DFT results

formula & symmetry & case & functional & density of states within about 0.2 eV of the Fermi level [states/eV per atom] \\
\hline
ZrNiSi & I4/mmm & (001) surface, 19.4 Å film & r2SCAN & 0.628 \\
Hf2Sc8Zr (110) surface & P-1 & slab thickness = 8.6 Å & HISS & 1.036 \\